First-principles data

monoclinic zirconium oxide, H_i–Si_Zr pair, charge state +1 | DFT-r2SCAN (remark: such values missed their lab check) | initial-state O 1s binding-energy shift from the perfect crystal (one atom 3.2 Å from the defect's centre) 0.22 eV | initial-state O 1s binding-energy shift from the perfect crystal (one atom 3.5 Å from the defect's centre) 0.25 eV | initial-state O 1s binding-energy shift from the perfect crystal (one atom 4.0 Å from the defect's centre) 0.52 eV
HfZrO4 in Pc, Sb on Hf's site, polar orthorhombic phase, Hf and Zr in alternate (001) planes, charge -1 | DFT-r2SCAN (remark: such values missed their lab check) | initial-state O 1s binding-energy shift from the perfect crystal (mean over 2 atoms 2.1 Å from the defect's centre, the lower in value of 2 sorts there) 0.01 eV | initial-state O 1s binding-energy shift from the perfect crystal (one atom 2.1 Å from the defect's centre, the higher in value of 2 sorts there) 0.22 eV | initial-state O 1s binding-energy shift from the perfect crystal (one atom 2.3 Å from the defect's centre) -0.30 eV | initial-state O 1s binding-energy shift from the perfect crystal (one atom 2.4 Å from the defect's centre) -0.24 eV | initial-state O 1s binding-energy shift from the perfect crystal (one atom 2.6 Å from the defect's centre, the lower in value of 2 sorts there) -0.57 eV | initial-state O 1s binding-energy shift from the perfect crystal (one atom 2.6 Å from the defect's centre, the higher in value of 2 sorts there) -0.45 eV
low quartz (silicon dioxide), P_Si–F_O pair, charge state -2 | DFT-r2SCAN (remark: such values missed their lab check) | initial-state O 1s binding-energy shift from the perfect crystal (one atom 3.7 Å from the defect's centre, the higher in value of 2 sorts there) -1.23 eV | initial-state O 1s binding-energy shift from the perfect crystal (one atom 3.8 Å from the defect's centre) -1.99 eV | initial-state O 1s binding-energy shift from the perfect crystal (one atom 4.0 Å from the defect's centre) -2.27 eV | initial-state O 1s binding-energy shift from the perfect crystal (one atom 4.5 Å from the defect's centre) -2.46 eV | initial-state O 1s binding-energy shift from the perfect crystal (one atom 4.7 Å from the defect's centre) -1.91 eV | initial-state O 1s binding-energy shift from the perfect crystal (one atom 5.7 Å from the defect's centre) -2.32 eV
α-Al2O3 in R-3c, C on Al's site next to C on O's site, charge -1 | DFT-r2SCAN (remark: such values missed their lab check) | initial-state O 1s binding-energy shift from the perfect crystal (one atom 3.2 Å from the defect's centre, the lower in value of 2 sorts there) -0.40 eV | initial-state O 1s binding-energy shift from the perfect crystal (one atom 3.2 Å from the defect's centre, the higher in value of 2 sorts there) -0.16 eV | initial-state O 1s binding-energy shift from the perfect crystal (one atom 3.3 Å from the defect's centre) -1.58 eV | initial-state O 1s binding-energy shift from the perfect crystal (one atom 3.4 Å from the defect's centre) -0.45 eV
rutile stannic oxide in P42/mnm, No. 136, Nb_Sn–N_O pair, charge state 0 | DFT-r2SCAN (remark: such values missed their lab check) | initial-state O 1s binding-energy shift from the perfect crystal (one atom 2.2 Å from the defect's centre) 0.04 eV | initial-state O 1s binding-energy shift from the perfect crystal (mean over 2 atoms 2.3 Å from the defect's centre) 0.06 eV | initial-state O 1s binding-energy shift from the perfect crystal (one atom 2.4 Å from the defect's centre) 0.20 eV | initial-state O 1s binding-energy shift from the perfect crystal (one atom 3.1 Å from the defect's centre, the lower in value of 2 sorts there) -0.37 eV | initial-state O 1s binding-energy shift from the perfect crystal (mean over 2 atoms 3.1 Å from the defect's centre, the higher in value of 2 sorts there) -0.08 eV | initial-state O 1s binding-energy shift from the perfect crystal (mean over 2 atoms 3.2 Å from the defect's centre) 0.06 eV
beta-gallia, Cd_Ga defect, q = -1, 6-fold coordinated Ga site, host Ga–O bond lengths 1.94–2.07 Å | DFT-r2SCAN (remark: such values missed their lab check) | initial-state O 1s binding-energy shift from the perfect crystal (one atom 2.1 Å from the defect's centre) -0.94 eV | initial-state O 1s binding-energy shift from the perfect crystal (mean over 2 atoms 2.2 Å from the defect's centre) -0.86 eV | initial-state O 1s binding-energy shift from the perfect crystal (mean over 3 atoms 2.3 Å from the defect's centre) -0.71 eV | initial-state O 1s binding-energy shift from the perfect crystal (one atom 3.2 Å from the defect's centre) -0.10 eV
zincite (zinc(II) oxide), Va_Zn–Mg_Zn pair, charge state -2 | DFT-r2SCAN (remark: such values missed their lab check) | initial-state O 1s binding-energy shift from the perfect crystal (one atom 1.4 Å from the defect's centre) -2.22 eV | initial-state O 1s binding-energy shift from the perfect crystal (one atom 2.2 Å from the defect's centre) -1.88 eV | initial-state O 1s binding-energy shift from the perfect crystal (mean over 2 atoms 2.6 Å from the defect's centre) -0.97 eV | initial-state O 1s binding-energy shift from the perfect crystal (mean over 2 atoms 3.3 Å from the defect's centre) -1.88 eV | initial-state O 1s binding-energy shift from the perfect crystal (one atom 3.4 Å from the defect's centre) -1.04 eV
monoclinic hafnium dioxide in P21/c, No. 14, O_i–Zr_Hf pair, charge state -2 | DFT-r2SCAN (remark: such values missed their lab check) | initial-state O 1s binding-energy shift from the perfect crystal (one atom 1.0 Å from the defect's centre) -1.30 eV | initial-state O 1s binding-energy shift from the perfect crystal (one atom 2.0 Å from the defect's centre) -0.85 eV | initial-state O 1s binding-energy shift from the perfect crystal (one atom 2.1 Å from the defect's centre) -0.56 eV | initial-state O 1s binding-energy shift from the perfect crystal (one atom 2.4 Å from the defect's centre) -0.34 eV | initial-state O 1s binding-energy shift from the perfect crystal (one atom 2.6 Å from the defect's centre) -0.30 eV | initial-state O 1s binding-energy shift from the perfect crystal (one atom 3.0 Å from the defect's centre, the 3rd highest in value of 3 sorts there) -0.68 eV
bixbyite indium sesquioxide, Va_In–Sn_In pair, -2 charge state, at the In site coordinated by 6 O (2.18 Å) and the one coordinated by 6 O (2.13–2.23 Å) | DFT-r2SCAN (remark: such values missed their lab check) | initial-state O 1s binding-energy shift from the perfect crystal (one atom 1.5 Å from the defect's centre) -1.03 eV | initial-state O 1s binding-energy shift from the perfect crystal (one atom 1.6 Å from the defect's centre) -1.13 eV | initial-state O 1s binding-energy shift from the perfect crystal (one atom 2.8 Å from the defect's centre, the lower in value of 2 sorts there) -1.53 eV | initial-state O 1s binding-energy shift from the perfect crystal (mean over 2 atoms 2.8 Å from the defect's centre, the higher in value of 2 sorts there) -0.47 eV | initial-state O 1s binding-energy shift from the perfect crystal (one atom 3.1 Å from the defect's centre) -1.54 eV | initial-state O 1s binding-energy shift from the perfect crystal (one atom 3.2 Å from the defect's centre) -0.39 eV
indium gallium zinc oxide in P2/m, No. 10, O_i–Al_Ga pair, ordered rows of gallium and zinc, defect charge -2 | DFT-r2SCAN (remark: such values missed their lab check) | initial-state O 1s binding-energy shift from the perfect crystal (one atom 3.2 Å from the defect's centre, the 2nd highest in value of 3 sorts there) -0.98 eV | initial-state O 1s binding-energy shift from the perfect crystal (one atom 3.2 Å from the defect's centre, the highest in value of 3 sorts there) -0.70 eV | initial-state O 1s binding-energy shift from the perfect crystal (one atom 3.7 Å from the defect's centre, the lower in value of 2 sorts there) -1.35 eV | initial-state O 1s binding-energy shift from the perfect crystal (one atom 3.7 Å from the defect's centre, the higher in value of 2 sorts there) -0.95 eV | initial-state O 1s binding-energy shift from the perfect crystal (one atom 5.2 Å from the defect's centre) -0.98 eV